Calculated properties

An In atom (neighbours O at 2.06, 2.07, 2.16, 2.22 and 2.25 Å; nearest metal In at 3.15 Å; 4.41 Å from the defect) at an O vacancy (charge +1; the missing O was bonded to 1 In, 1 Ga and 1 Zn; nearest metals Ga at 1.7 Å, Zn at 2.1 Å, In at 2.2 Å, Zn at 2.8 Å and Zn at 3.0 Å) in glassy InGaZnO4 was studied in LAK on r2SCAN geometries (remark: not checked against measurements; a learned potential made the glass; the isotropic part lacks core polarization; this form is never the stable one in HSE06), where its ¹¹⁵In Fermi contact hyperfine coupling equals 53.7 MHz, its smallest-magnitude principal value of the ¹¹⁵In hyperfine tensor equals 51.5 MHz, its ¹¹⁵In hyperfine interaction along the principal axis of second-strongest coupling equals 51.7 MHz and its principal value of A(¹¹⁵In) with the largest magnitude equals 57.9 MHz.

Within LAK on r2SCAN geometries, an In atom (neighbours O at 2.04, 2.06 and 2.07 Å; nearest metal Zn at 3.09 Å; 1.73 Å from the defect) with the most spin in its sphere at an O vacancy (charge +1; the missing O was bonded to 1 In and 2 Zn; nearest metals In at 1.7 Å, Zn at 2.1 Å, Zn at 2.7 Å, In at 3.6 Å and In at 3.6 Å) in amorphous InZnO_x (In/Zn = 5/1) (remark: not checked against measurements; a learned potential made the glass; the isotropic part lacks core polarization; this form is never the stable one in HSE06) is found to have a ¹¹⁵In Fermi contact hyperfine coupling of 3474 MHz, a smallest-magnitude principal value of the ¹¹⁵In hyperfine tensor of 3364 MHz, a ¹¹⁵In hyperfine interaction along the principal axis of second-strongest coupling of 3366 MHz and a principal value of A(¹¹⁵In) with the largest magnitude of 3692 MHz.

An In atom (neighbours O at 2.09, 2.09, 2.10 and 2.14 Å; nearest metal In at 3.01 Å; 2.12 Å from the defect) at an O vacancy (charge +1; the missing O was bonded to 4 In; nearest metals In at 1.9 Å, In at 2.1 Å, In at 2.1 Å, In at 2.5 Å and Zn at 3.2 Å) in amorphous In-Ga-Zn oxide (In:Ga:Zn = 5:1:3) was studied in LAK on r2SCAN geometries (remark: not checked against measurements; a learned potential made the glass; the structure isn't a minimum in HSE06; it may ionize in a larger cell; the isotropic part lacks core polarization; this form is never the stable one in HSE06), where its ¹¹⁵In Fermi contact hyperfine coupling equals 517 MHz, its smallest-magnitude principal value of the ¹¹⁵In hyperfine tensor equals 479 MHz, its ¹¹⁵In hyperfine interaction along the principal axis of second-strongest coupling equals 481 MHz and its principal value of A(¹¹⁵In) with the largest magnitude equals 590 MHz.

Within HSE06 on r2SCAN geometries, an In atom (neighbours O at 2.07, 2.10, 2.14 and 2.14 Å; nearest metal Zn at 3.01 Å; 2.26 Å from the defect) at an O vacancy (charge +1; the missing O was bonded to 3 In and 1 Zn; nearest metals Zn at 1.8 Å, In at 2.3 Å, In at 2.5 Å, In at 2.8 Å and In at 2.9 Å) in amorphous In-Ga-Zn oxide (In:Ga:Zn = 5:1:6) (remark: not checked against measurements; a learned potential made the glass; it may ionize in a larger cell; this method's Ga and In couplings were 30 to 70% too small in two measured radicals; the isotropic part lacks core polarization; this form is never the stable one in HSE06) is found to have a ¹¹⁵In Fermi contact hyperfine coupling of 1336 MHz, a smallest-magnitude principal value of the ¹¹⁵In hyperfine tensor of 1291 MHz, a ¹¹⁵In hyperfine interaction along the principal axis of second-strongest coupling of 1293 MHz and a principal value of A(¹¹⁵In) with the largest magnitude of 1423 MHz.

Within DFT-r2SCAN, an In atom (neighbours O at 2.14, 2.17, 2.19, 2.21, 2.22 and 2.35 Å; nearest metal Zn at 2.91 Å; 4.28 Å from the defect) at interstitial H (charge 0; as H on metal; nearest metals Zn at 1.7 Å, In at 2.1 Å, In at 2.4 Å, In at 3.0 Å and In at 3.3 Å) in amorphous In-Zn oxide (In:Zn = 1:1) (remark: a learned potential made the glass; the structure isn't a minimum in HSE06; this method's Ga and In couplings were 30 to 70% too small in two measured radicals; the isotropic part lacks core polarization; this form is never the stable one in HSE06) is found to have a ¹¹⁵In Fermi contact hyperfine coupling of -45.3 MHz, a smallest-magnitude principal value of the ¹¹⁵In hyperfine tensor of -41.8 MHz, a ¹¹⁵In hyperfine interaction along the principal axis of second-strongest coupling of -47.0 MHz and a principal value of A(¹¹⁵In) with the largest magnitude of -47.1 MHz.

An In atom (neighbours O at 2.15, 2.15, 2.16, 2.19, 2.25 and 2.27 Å; nearest metal Ga at 3.24 Å; 3.62 Å from the defect) at an O vacancy holding one H (charge 0; as H on metal; the missing O was bonded to 3 In and 1 Ga; nearest metals In at 1.6 Å, Ga at 2.2 Å, In at 2.3 Å, In at 3.3 Å and Ga at 3.6 Å) in amorphous InGaO_x (In/Ga = 1/1) was studied in HSE06 on r2SCAN geometries (remark: not checked against measurements; a learned potential made the glass; this method's Ga and In couplings were 30 to 70% too small in two measured radicals; the isotropic part lacks core polarization; this form is never the stable one in HSE06), where its ¹¹⁵In Fermi contact hyperfine coupling equals 29.8 MHz, its smallest-magnitude principal value of the ¹¹⁵In hyperfine tensor equals 27.8 MHz, its ¹¹⁵In hyperfine interaction along the principal axis of second-strongest coupling equals 28.0 MHz and its principal value of A(¹¹⁵In) with the largest magnitude equals 33.8 MHz.

Within LAK on r2SCAN geometries, an In atom (neighbours O at 2.10, 2.10, 2.15, 2.24, 2.25 and 2.32 Å; nearest metal Ga at 2.92 Å; 4.6 Å from the defect) at interstitial H (charge 0; as H on metal; nearest metals Ga at 2.2 Å, In at 2.8 Å, Ga at 2.8 Å, Ga at 3.0 Å and Ga at 3.1 Å) in amorphous InGaO_x (In/Ga = 1/5) (remark: a learned potential made the glass; the structure isn't a minimum in HSE06; the isotropic part lacks core polarization; this form is never the stable one in HSE06) is found to have a ¹¹⁵In Fermi contact hyperfine coupling of 36.9 MHz, a smallest-magnitude principal value of the ¹¹⁵In hyperfine tensor of 34.3 MHz, a ¹¹⁵In hyperfine interaction along the principal axis of second-strongest coupling of 34.6 MHz and a principal value of A(¹¹⁵In) with the largest magnitude of 41.8 MHz.

An In atom (neighbours O at 2.08, 2.13, 2.14 and 2.19 Å; nearest metal Zn at 3.09 Å; 1.88 Å from the defect) at an O vacancy (charge +1; the missing O was bonded to 4 In; nearest metals In at 1.9 Å, In at 2.1 Å, In at 2.5 Å, Zn at 2.9 Å and In at 2.9 Å) in amorphous In-Zn oxide (In:Zn = 1:2) was studied in HSE06 on r2SCAN geometries (remark: not checked against measurements; a learned potential made the glass; it may ionize in a larger cell; this method's Ga and In couplings were 30 to 70% too small in two measured radicals; the isotropic part lacks core polarization; this form is never the stable one in HSE06), where its ¹¹⁵In Fermi contact hyperfine coupling equals 1015 MHz, its smallest-magnitude principal value of the ¹¹⁵In hyperfine tensor equals 981 MHz, its ¹¹⁵In hyperfine interaction along the principal axis of second-strongest coupling equals 987 MHz and its principal value of A(¹¹⁵In) with the largest magnitude equals 1078 MHz.

Within DFT-r2SCAN, an In atom (neighbours O at 2.03, 2.08, 2.13, 2.18 and 2.30 Å; nearest metal Ga at 2.95 Å; 4.71 Å from the defect) at an O vacancy (charge +1; the missing O was bonded to 1 In, 1 Ga and 1 Zn; nearest metals Ga at 1.7 Å, In at 2.0 Å, Zn at 2.3 Å, In at 3.2 Å and Zn at 3.4 Å) in amorphous InGaZnO_x (In/Ga/Zn molar ratio 4/2/3) (remark: not checked against measurements; a learned potential made the glass; this method's Ga and In couplings were 30 to 70% too small in two measured radicals; the isotropic part lacks core polarization; this form is never the stable one in HSE06) is found to have a ¹¹⁵In Fermi contact hyperfine coupling of 31.6 MHz, a smallest-magnitude principal value of the ¹¹⁵In hyperfine tensor of 28.4 MHz, a ¹¹⁵In hyperfine interaction along the principal axis of second-strongest coupling of 28.9 MHz and a principal value of A(¹¹⁵In) with the largest magnitude of 37.5 MHz.

An In atom (neighbours O at 2.10, 2.11, 2.13, 2.15 and 2.22 Å; nearest metal In at 3.18 Å; 2.35 Å from the defect) at an O vacancy (charge +1; the missing O was bonded to 4 In; nearest metals In at 2.2 Å, In at 2.2 Å, In at 2.3 Å, In at 2.3 Å and In at 3.4 Å) in amorphous In-Ga-Zn oxide (In:Ga:Zn = 10:1:1) was studied in DFT-r2SCAN (remark: not checked against measurements; a learned potential made the glass; it may ionize in a larger cell; this method's Ga and In couplings were 30 to 70% too small in two measured radicals; the isotropic part lacks core polarization; this form is never the stable one in HSE06), where its ¹¹⁵In Fermi contact hyperfine coupling equals 256 MHz, its smallest-magnitude principal value of the ¹¹⁵In hyperfine tensor equals 247 MHz, its ¹¹⁵In hyperfine interaction along the principal axis of second-strongest coupling equals 247 MHz and its principal value of A(¹¹⁵In) with the largest magnitude equals 274 MHz.

Within DFT-r2SCAN, an In atom (neighbours O at 2.11, 2.14, 2.16, 2.20, 2.22 and 2.40 Å; nearest metal In at 3.16 Å; 2.77 Å from the defect) at interstitial H (charge 0; as H on metal; nearest metals Zn at 1.7 Å, In at 2.7 Å, In at 2.7 Å, In at 2.8 Å and In at 3.0 Å) in amorphous InGaZnO_x (In/Ga/Zn molar ratio 4/1/1) (remark: a learned potential made the glass; this method's Ga and In couplings were 30 to 70% too small in two measured radicals; the isotropic part lacks core polarization; this form is never the stable one in HSE06) is found to have a ¹¹⁵In Fermi contact hyperfine coupling of -53.7 MHz, a smallest-magnitude principal value of the ¹¹⁵In hyperfine tensor of -53.1 MHz, a ¹¹⁵In hyperfine interaction along the principal axis of second-strongest coupling of -53.6 MHz and a principal value of A(¹¹⁵In) with the largest magnitude of -54.3 MHz.

Within LAK on r2SCAN geometries, an In atom (neighbours O at 2.10, 2.11, 2.14, 2.19 and 2.21 Å; nearest metal Ga at 3.02 Å; 6.35 Å from the defect) at interstitial H (charge 0; as H on metal; nearest metals Zn at 1.7 Å, Zn at 2.6 Å, Ga at 2.9 Å, Ga at 3.2 Å and Zn at 3.3 Å) in amorphous In-Ga-Zn oxide (In:Ga:Zn = 1:2:1) (remark: a learned potential made the glass; the structure isn't a minimum in HSE06; the isotropic part lacks core polarization; this form is never the stable one in HSE06) is found to have a ¹¹⁵In Fermi contact hyperfine coupling of 14.5 MHz, a smallest-magnitude principal value of the ¹¹⁵In hyperfine tensor of 13.4 MHz, a ¹¹⁵In hyperfine interaction along the principal axis of second-strongest coupling of 13.7 MHz and a principal value of A(¹¹⁵In) with the largest magnitude of 16.5 MHz.

Within DFT-r2SCAN, an In atom (neighbours O at 2.13, 2.16, 2.24, 2.26 and 2.28 Å; H at 1.84 Å; nearest metal Ga at 3.01 Å; 1.84 Å from the defect) at an O vacancy holding one H (charge 0; as H on metal; the missing O was bonded to 3 In; nearest metals In at 2.0 Å, In at 2.1 Å, In at 2.1 Å, Ga at 3.5 Å and In at 3.8 Å) in amorphous InGaZnO_x (In/Ga/Zn molar ratio 3/1/1) (remark: not checked against measurements; a learned potential made the glass; it may ionize in a larger cell; this method's Ga and In couplings were 30 to 70% too small in two measured radicals; the isotropic part lacks core polarization; this form is never the stable one in HSE06) is found to have a ¹¹⁵In Fermi contact hyperfine coupling of 128 MHz, a smallest-magnitude principal value of the ¹¹⁵In hyperfine tensor of 118 MHz, a ¹¹⁵In hyperfine interaction along the principal axis of second-strongest coupling of 120 MHz and a principal value of A(¹¹⁵In) with the largest magnitude of 148 MHz.

Within LAK on r2SCAN geometries, an In atom (neighbours O at 2.15, 2.16, 2.18, 2.19 and 2.24 Å; nearest metal Zn at 3.00 Å; 3.81 Å from the defect) at an O vacancy (charge +1; the missing O was bonded to 3 In and 1 Zn; nearest metals In at 1.8 Å, In at 2.2 Å, Zn at 2.2 Å, In at 2.8 Å and In at 3.6 Å) in amorphous InZnO_x (In/Zn = 2/1) (remark: not checked against measurements; a learned potential made the glass; it may ionize in a larger cell; the isotropic part lacks core polarization; this form is never the stable one in HSE06) is found to have a ¹¹⁵In Fermi contact hyperfine coupling of 61.9 MHz, a smallest-magnitude principal value of the ¹¹⁵In hyperfine tensor of 60.8 MHz, a ¹¹⁵In hyperfine interaction along the principal axis of second-strongest coupling of 61.2 MHz and a principal value of A(¹¹⁵In) with the largest magnitude of 63.7 MHz.

Within HSE06 on r2SCAN geometries, an In atom (neighbours O at 2.17, 2.24, 2.24, 2.24 and 2.31 Å; nearest metal Ga at 2.96 Å; 1.95 Å from the defect) with the most spin in its sphere at an O vacancy holding one H (charge 0; as H on metal; the missing O was bonded to 4 In; nearest metals In at 1.9 Å, In at 2.0 Å, In at 2.4 Å, In at 3.8 Å and In at 3.8 Å) in amorphous In-Ga oxide (In:Ga = 3:1) (remark: not checked against measurements; a learned potential made the glass; it may ionize in a larger cell; this method's Ga and In couplings were 30 to 70% too small in two measured radicals; the isotropic part lacks core polarization; this form is never the stable one in HSE06) is found to have a ¹¹⁵In Fermi contact hyperfine coupling of 4467 MHz, a smallest-magnitude principal value of the ¹¹⁵In hyperfine tensor of 4397 MHz, a ¹¹⁵In hyperfine interaction along the principal axis of second-strongest coupling of 4399 MHz and a principal value of A(¹¹⁵In) with the largest magnitude of 4604 MHz.

An In atom (neighbours O at 2.09, 2.16, 2.18, 2.24 and 2.34 Å; H at 2.20 Å; nearest metal Zn at 2.91 Å; 2.09 Å from the defect) at an O vacancy holding one H (charge 0; as H on metal; the missing O was bonded to 1 In, 1 Ga and 2 Zn; nearest metals Zn at 1.9 Å, Ga at 2.0 Å, In at 2.1 Å, Zn at 2.3 Å and Zn at 3.4 Å) in amorphous InGaZnO_x (In/Ga/Zn molar ratio 1/1/2) was studied in DFT-r2SCAN (remark: not checked against measurements; a learned potential made the glass; it may ionize in a larger cell; this method's Ga and In couplings were 30 to 70% too small in two measured radicals; the isotropic part lacks core polarization; this form is never the stable one in HSE06), where its ¹¹⁵In Fermi contact hyperfine coupling equals 107 MHz, its smallest-magnitude principal value of the ¹¹⁵In hyperfine tensor equals 104 MHz, its ¹¹⁵In hyperfine interaction along the principal axis of second-strongest coupling equals 104 MHz and its principal value of A(¹¹⁵In) with the largest magnitude equals 111 MHz.

Within LAK on r2SCAN geometries, an In atom (neighbours O at 2.10, 2.13, 2.15, 2.24 and 2.32 Å; nearest metal Ga at 3.04 Å; 2.23 Å from the defect) with the most spin in its sphere at an O vacancy (charge +1; the missing O was bonded to 2 In and 2 Zn; nearest metals Zn at 2.2 Å, In at 2.2 Å, In at 2.3 Å, Zn at 2.5 Å and Zn at 3.5 Å) in amorphous InGaZnO_x (In/Ga/Zn molar ratio 2/1/1) (remark: not checked against measurements; a learned potential made the glass; it may ionize in a larger cell; the isotropic part lacks core polarization; this form is never the stable one in HSE06) is found to have a ¹¹⁵In Fermi contact hyperfine coupling of 1203 MHz, a smallest-magnitude principal value of the ¹¹⁵In hyperfine tensor of 1170 MHz, a ¹¹⁵In hyperfine interaction along the principal axis of second-strongest coupling of 1171 MHz and a principal value of A(¹¹⁵In) with the largest magnitude of 1266 MHz.

Within HSE06 on r2SCAN geometries, an In atom (neighbours O at 2.05, 2.08, 2.14, 2.22, 2.28 and 2.34 Å; nearest metal Zn at 3.06 Å; 8.39 Å from the defect) at interstitial H (charge 0; as H on metal; nearest metals Ga at 1.8 Å, In at 2.0 Å, Zn at 2.4 Å, In at 2.5 Å and Ga at 2.8 Å) in amorphous In-Ga-Zn oxide (In:Ga:Zn = 3:2:1) (remark: a learned potential made the glass; the structure isn't a minimum in HSE06; this method's Ga and In couplings were 30 to 70% too small in two measured radicals; the isotropic part lacks core polarization; this form is never the stable one in HSE06) is found to have a ¹¹⁵In Fermi contact hyperfine coupling of -99.0 MHz, a smallest-magnitude principal value of the ¹¹⁵In hyperfine tensor of -97.0 MHz, a ¹¹⁵In hyperfine interaction along the principal axis of second-strongest coupling of -98.0 MHz and a principal value of A(¹¹⁵In) with the largest magnitude of -100 MHz.

An In atom (neighbours O at 2.09, 2.11, 2.13, 2.17 and 2.22 Å; nearest metal Ga at 3.08 Å; 2.53 Å from the defect) at an O vacancy (charge +1; the missing O was bonded to 1 In and 3 Ga; nearest metals Ga at 1.8 Å, Ga at 2.1 Å, Ga at 2.5 Å, In at 2.5 Å and Ga at 3.2 Å) in amorphous InGaZnO_x (In/Ga/Zn molar ratio 1/4/1) was studied in LAK on r2SCAN geometries (remark: not checked against measurements; a learned potential made the glass; the isotropic part lacks core polarization; this form is never the stable one in HSE06), where its ¹¹⁵In Fermi contact hyperfine coupling equals 12.1 MHz, its smallest-magnitude principal value of the ¹¹⁵In hyperfine tensor equals 11.0 MHz, its ¹¹⁵In hyperfine interaction along the principal axis of second-strongest coupling equals 12.3 MHz and its principal value of A(¹¹⁵In) with the largest magnitude equals 13.1 MHz.

Within LAK on r2SCAN geometries, an In atom (neighbours O at 2.04, 2.13, 2.14, 2.23 and 2.23 Å; nearest metal Ga at 2.95 Å; 4.39 Å from the defect) at an O vacancy (charge +1; the missing O was bonded to 1 In and 2 Ga; nearest metals Ga at 1.8 Å, Ga at 1.9 Å, In at 2.0 Å, Ga at 3.0 Å and Ga at 3.3 Å) in amorphous In-Ga oxide (In:Ga = 1:2) (remark: not checked against measurements; a learned potential made the glass; the isotropic part lacks core polarization; this form is never the stable one in HSE06) is found to have a ¹¹⁵In Fermi contact hyperfine coupling of 143 MHz, a smallest-magnitude principal value of the ¹¹⁵In hyperfine tensor of 141 MHz, a ¹¹⁵In hyperfine interaction along the principal axis of second-strongest coupling of 141 MHz and a principal value of A(¹¹⁵In) with the largest magnitude of 147 MHz.

Within LAK on r2SCAN geometries, an In atom (neighbours O at 2.07, 2.10, 2.14 and 2.22 Å; nearest metal Zn at 3.23 Å; 2.11 Å from the defect) at an O vacancy (charge +1; the missing O was bonded to 2 In and 1 Ga; nearest metals Ga at 1.7 Å, In at 2.1 Å, In at 2.4 Å, Ga at 3.4 Å and Zn at 3.5 Å) in amorphous InGaZnO_x (In/Ga/Zn molar ratio 3/1/2) (remark: not checked against measurements; a learned potential made the glass; the isotropic part lacks core polarization; this form is never the stable one in HSE06) is found to have a ¹¹⁵In Fermi contact hyperfine coupling of 762 MHz, a smallest-magnitude principal value of the ¹¹⁵In hyperfine tensor of 734 MHz, a ¹¹⁵In hyperfine interaction along the principal axis of second-strongest coupling of 737 MHz and a principal value of A(¹¹⁵In) with the largest magnitude of 814 MHz.

Within DFT-r2SCAN, an In atom (neighbours O at 2.12, 2.12, 2.25, 2.27, 2.30 and 2.31 Å; nearest metal Zn at 3.10 Å; 5.13 Å from the defect) at an O vacancy (charge +1; the missing O was bonded to 1 In, 1 Ga and 1 Zn; nearest metals Ga at 2.0 Å, Zn at 2.2 Å, In at 2.3 Å, In at 2.9 Å and Zn at 3.2 Å) in amorphous In-Ga-Zn oxide (In:Ga:Zn = 2:1:3) (remark: not checked against measurements; a learned potential made the glass; this method's Ga and In couplings were 30 to 70% too small in two measured radicals; the isotropic part lacks core polarization; this form is never the stable one in HSE06) is found to have a ¹¹⁵In Fermi contact hyperfine coupling of 125 MHz, a smallest-magnitude principal value of the ¹¹⁵In hyperfine tensor of 122 MHz, a ¹¹⁵In hyperfine interaction along the principal axis of second-strongest coupling of 123 MHz and a principal value of A(¹¹⁵In) with the largest magnitude of 129 MHz.

An In atom (neighbours O at 2.04, 2.17, 2.25 and 2.40 Å; nearest metal Zn at 3.09 Å; 1.6 Å from the defect) with the most spin in its sphere at an O vacancy (charge +1; the missing O was bonded to 2 In and 1 Ga; nearest metals In at 1.6 Å, In at 2.3 Å, Ga at 2.8 Å, Zn at 3.3 Å and Ga at 3.4 Å) in amorphous InGaZnO_x (In/Ga/Zn molar ratio 1/3/2) was studied in DFT-r2SCAN (remark: not checked against measurements; a learned potential made the glass; this method's Ga and In couplings were 30 to 70% too small in two measured radicals; the isotropic part lacks core polarization; this form is never the stable one in HSE06), where its ¹¹⁵In Fermi contact hyperfine coupling equals 4344 MHz, its smallest-magnitude principal value of the ¹¹⁵In hyperfine tensor equals 4249 MHz, its ¹¹⁵In hyperfine interaction along the principal axis of second-strongest coupling equals 4252 MHz and its principal value of A(¹¹⁵In) with the largest magnitude equals 4531 MHz.

An In atom (neighbours O at 2.08, 2.09, 2.15, 2.16 and 2.33 Å; nearest metal Zn at 3.11 Å; 3.46 Å from the defect) at interstitial H (charge 0; as H on metal; nearest metals Zn at 1.7 Å, Zn at 1.8 Å, Zn at 2.5 Å, Zn at 2.8 Å and Zn at 2.8 Å) in amorphous InZnO_x (In/Zn = 1/3) was studied in HSE06 on r2SCAN geometries (remark: a learned potential made the glass; the structure isn't a minimum in HSE06; this method's Ga and In couplings were 30 to 70% too small in two measured radicals; the isotropic part lacks core polarization; this form is never the stable one in HSE06), where its ¹¹⁵In Fermi contact hyperfine coupling equals -32.8 MHz, its smallest-magnitude principal value of the ¹¹⁵In hyperfine tensor equals -32.3 MHz, its ¹¹⁵In hyperfine interaction along the principal axis of second-strongest coupling equals -32.7 MHz and its principal value of A(¹¹⁵In) with the largest magnitude equals -33.3 MHz.